Computed values

According to RPBE on r2SCAN geometries, the recoil ejection of Br from the surface of hydroxylated monoclinic HfO2(-111), with 2.3 terminal OH and 2.3 bridging OH per nm², then modified (OH replaced by Br: 3.1 per nm²) (kick along the outward normal to the Br atom, which has 2 Br-Hf bonds to the surface and lies 0.29 Å below the highest atom, 1.31 nm² cell at 0 K) (remark: not checked against measurements) has a frozen-atom removal energy (to take neutral Br far away with every atom frozen) of 4.45 eV. At the PBEsol on r2SCAN geometries level, the recoil ejection of SiCl2 from the surface of reconstructed amorphous SiO$_2$ with free OH, plus 4.1 HCl per nm² (COM kick to SiCl$_2$ along the outward normal, 2 Si-O bonds to slab, group's Si at depth 1.29 Å from topmost atom, A$_{cell}$ = 1.45 nm², T = 0 K) (remark: not checked against measurements; a learned potential made the glass) shows a frozen-atom removal energy (to take neutral SiCl2 far away with every atom frozen) of 10.13 eV. At the RPBE on r2SCAN geometries level, the recoil ejection of SiO from the surface of H-terminated Si$_{0.5}$Ge$_{0.5}$(100)-(2×1), one H per dimer atom, with added O at 13.1 nm⁻² (SiO with its shared ligands kicked outward normal to the surface, its Si bonded to 3 surface O atoms and its O atoms making 1 bonds to surface Si, Si 4.83 Å under the uppermost atom, 1.22 nm², 0 K) (remark: not checked against measurements) shows a frozen-atom removal energy (to take neutral SiO far away with every atom frozen) of 13.22 eV. According to RPBE on r2SCAN geometries, the recoil ejection of AlO from the surface of initially clean Al(111) surface with O at a coverage of 21.8 × 10¹⁴ cm⁻² (whole-group outward normal kick of AlO (shared ligands counted), surface bonds 4 Al-Al + 3 Al-O + 2 O-Al, Al depth 0.66 Å below the highest atom, 0.83 nm² cell at 0 K) (remark: the same calculation in r2SCAN missed its lab check on differences between elements' cohesive energies) has a frozen-atom removal energy (to take neutral AlO far away with every atom frozen) of 11.07 eV. At the r2SCAN+rVV10 on r2SCAN geometries level, the recoil ejection of SiF from the surface of (100)-oriented Si slab with a 2×1 reconstruction and every dimer atom singly terminated by F (whole-group recoil of SiF (3 Si-Si bonds to the surface, Si depth 1.51 Å below the highest atom), polar angle 50° from the outward normal, random unblocked azimuth, 1.18 nm² cell, 0 K) (remark: the same calculation in r2SCAN missed its lab check on differences between elements' cohesive energies) shows a frozen-atom removal energy (to take neutral SiF far away with every atom frozen) of 6.41 eV. At the r2SCAN+rVV10 on r2SCAN geometries level, the recoil ejection of Cl from the surface of Mo(110), with half a layer of O in threefold hollows (2×1), then modified (added Cl: 7.2 per nm²) (topmost Cl, bonded to 3 Mo atoms of the slab, initial velocity along the outward normal, 1.12 nm² supercell, T = 0 K) (remark: the same calculation in r2SCAN missed its lab check on differences between elements' cohesive energies) shows a frozen-atom removal energy (to take neutral Cl far away with every atom frozen) of 3.28 eV.